First-principles data

thermal ALD of Rh on Rh(111) from [RhCl(CO)2]2, then AlH3(N(CH3)3), doses: 10 Pa for 2 s then 100 Pa for 10 s, with 5 s purges by a mean-field microkinetic model on r2SCAN+rVV10//rev-vdW-DF2 (worse than guessing on published processes) (remark: this model missed its lab check; the model has no sink for the precursor's carbon, so any that stays limits growth; some by-products' volatility is assumed; saturation is unsure, as dense layers rebuild the surface; the slab's lower magnetic state isn't used; no growth of Rh, with solid C favoured; that may be false, as this functional puts deposition too far uphill; the co-reactant alone keeps depositing its own metal; a gap in growth may be false, as a full layer can jam in the model) → net Rh growth per cycle (200 °C) 0.00 atoms/nm²